Calculated properties

* monoclinic YCo<sub>4</sub>Ni<sub>8</sub> [C2/m, No. 12], neutral Ni vacancy defect (14-fold site), supercell size: 26 atoms: BEEF-vdW density of states within about 0.4 eV of the Fermi level 1.361 states/eV per atom, spin polarisation near the Fermi level -68.11 %, net spin moment of the cell 20.06 μB, largest spin moment on one atom 1.664 μB